FePt2Ni8 (C2/m); EAM (force field) (remark: without LO-TO splitting); maximum zone-center phonon frequency (no LO-TO splitting): 296 cm⁻¹
tetragonal Ti2NbIn (P4/mmm); GGA-PBEsol (remark: without LO-TO splitting); maximum zone-center phonon frequency (no LO-TO splitting): 251 cm⁻¹